diffusion Monte Carlo on cohesion (with LDA's fixed nodes, against r2SCAN) run on Be3P2 (space group Ia-3) finished: DMC correction to the cohesive energy = -0.31 eV atom⁻¹
diffusion Monte Carlo on cohesion (with LDA's fixed nodes, against r2SCAN) run on bromine pentafluoride (space group #62) finished: DMC correction to the cohesive energy = -0.18 eV atom⁻¹
diffusion Monte Carlo on cohesion (with LDA's fixed nodes, against r2SCAN+rVV10) run on (ClOF3)2(Cl2) (space group #2) finished: DMC correction to the cohesive energy = -0.35 eV atom⁻¹
diffusion Monte Carlo on cohesion (with LDA's fixed nodes, against r2SCAN+rVV10) run on Na3LaI3Br3 (space group #146) finished: DMC correction to the cohesive energy = -0.04 eV atom⁻¹
diffusion Monte Carlo on cohesion (with LDA's fixed nodes, against r2SCAN+rVV10) run on iodine dioxide (space group #14) finished: DMC correction to the cohesive energy = -0.35 eV atom⁻¹
diffusion Monte Carlo on cohesion (with LDA's fixed nodes, against r2SCAN+rVV10) run on IBr (space group Cmcm) finished: DMC correction to the cohesive energy = -0.21 eV atom⁻¹
diffusion Monte Carlo on cohesion (with LDA's fixed nodes, against r2SCAN) run on MgB7 (space group Imma) finished: DMC correction to the cohesive energy = -0.20 eV atom⁻¹
diffusion Monte Carlo on cohesion (with LDA's fixed nodes, against r2SCAN+rVV10) run on ClF (space group P21/c) finished: DMC correction to the cohesive energy = -0.29 eV atom⁻¹
diffusion Monte Carlo on cohesion (with LDA's fixed nodes, against r2SCAN+rVV10) run on C2H7N (space group #14) finished: DMC correction to the cohesive energy = 0.02 eV atom⁻¹
diffusion Monte Carlo on cohesion (with LDA's fixed nodes, against r2SCAN) run on K3La(AsO4)2 (space group P21) finished: DMC correction to the cohesive energy = 0.12 eV atom⁻¹
diffusion Monte Carlo on cohesion (with LDA's fixed nodes, against r2SCAN) run on CaBe2AsP (space group #156) finished: DMC correction to the cohesive energy = -0.29 eV atom⁻¹
diffusion Monte Carlo on cohesion (with LDA's fixed nodes, against r2SCAN) run on CaBeC (space group #62) finished: DMC correction to the cohesive energy = -0.36 eV atom⁻¹
diffusion Monte Carlo on cohesion (with LDA's fixed nodes, against r2SCAN+rVV10) run on Y2CBr2 (space group P-3m1) finished: DMC correction to the cohesive energy = -0.12 eV atom⁻¹
diffusion Monte Carlo on cohesion (with LDA's fixed nodes, against r2SCAN+rVV10) run on Ba2SbAs (space group P212121) finished: DMC correction to the cohesive energy = -0.25 eV atom⁻¹
diffusion Monte Carlo on cohesion (with LDA's fixed nodes, against r2SCAN+rVV10) run on 3R-zirconium dichloride finished: DMC correction to the cohesive energy = -0.02 eV atom⁻¹
diffusion Monte Carlo on cohesion (with LDA's fixed nodes, against r2SCAN+rVV10) run on Ca4SbPO (space group #129) finished: DMC correction to the cohesive energy = -0.39 eV atom⁻¹
diffusion Monte Carlo on cohesion (with LDA's fixed nodes, against r2SCAN+rVV10) run on Be11C4N2 (space group #12) finished: DMC correction to the cohesive energy = -0.36 eV atom⁻¹
diffusion Monte Carlo on cohesion (with LDA's fixed nodes, against r2SCAN) run on alpha-TeO2 (space group P41212) finished: DMC correction to the cohesive energy = -0.18 eV atom⁻¹
diffusion Monte Carlo on cohesion (with LDA's fixed nodes, against r2SCAN+rVV10) run on boron carbide (space group #8) finished: DMC correction to the cohesive energy = -0.24 eV atom⁻¹
diffusion Monte Carlo on cohesion (with LDA's fixed nodes, against r2SCAN) run on B3 beryllium telluride finished: DMC correction to the cohesive energy = -0.09 eV atom⁻¹
diffusion Monte Carlo on cohesion (with LDA's fixed nodes, against r2SCAN+rVV10) run on chlorine trifluoride (space group #44) finished: DMC correction to the cohesive energy = -0.26 eV atom⁻¹
diffusion Monte Carlo on cohesion (with LDA's fixed nodes, against r2SCAN) run on alpha-Zr2N2S finished: DMC correction to the cohesive energy = 0.19 eV atom⁻¹
diffusion Monte Carlo on cohesion (with LDA's fixed nodes, against r2SCAN+rVV10) run on magnesium selenite (space group #62) finished: DMC correction to the cohesive energy = -0.27 eV atom⁻¹
diffusion Monte Carlo on cohesion (with LDA's fixed nodes, against r2SCAN+rVV10) run on calcium hydride bromide (space group #129) finished: DMC correction to the cohesive energy = -0.12 eV atom⁻¹